DFT results

YLuCo4Ge4 (Cmmm) | HSE06 | calculated band gap 0.0 eV